- ZrCoAuIn [P4mm, #99]: DFT-PBE volume 18.2 Å³ per atom
- In5NP3As [Imm2, #44]: GFN1-xTB (tight binding) volume 24.7 Å³ per atom
- TaSiC2 [P6_3mc, #186]: PET-OMat-S (machine-learned potential) volume 12.4 Å³ per atom
- ordered Al0.25In0.75As [P-43m, #215]: HSE06@PBE calculated smallest direct gap 0.831 eV
- NaBiS2 [R-3m, #166], +1% uniaxial strain along [11-20]: DFT-PBE volume 24.6 Å³ per atom
- PtPb [P63/mmc]: DFT-PBEsol resistivity times mean free path, ρλ (in the basal plane) 8.518 10⁻¹⁶ Ω m², resistivity times mean free path, ρλ (along c) 14.74 10⁻¹⁶ Ω m²
- CaTiO3 [Amm2, #38]: AM05 formation energy -3.31 eV per atom; vs expt.: CaTiO3 (Pnma): formation enthalpy -1660.6 kJ/mol (298 K)
- Nb3Mo3PtAl [Pmm2, #25], -3% uniaxial strain along [100], other dimensions held: DFT-PBEsol density of states within about 0.2 eV of the Fermi level 1.086 states/eV per atom, energy relative to the unstrained cell 21.49 meV/atom, uniaxial stress, positive in tension -14.60 GPa
- TiTaNb2Ru4 [Amm2, #38], at 2 GPa: DFT (r2SCAN) lattice constant a 4.324 Å, lattice constant b 6.574 Å, lattice constant c 8.637 Å, density 11.08 g/cm³, mean distance to the nearest neighbour 2.667 Å, shortest distance from Ta to its first shell of neighbours 2.668 Å
- InGa2N3 [Imm2, #44]: rVV10 calculated smallest direct gap 0.645 eV
- NbMoS4, two-dimensional crystal: PW91+SOC density of states within about 0.2 eV of the Fermi level 0.487 states/eV per atom
- HfSnS4 [P3m1, #156], +2% biaxial strain in the (0001) plane, other dimensions held: PBE+D3(BJ) calculated band gap 1.06 eV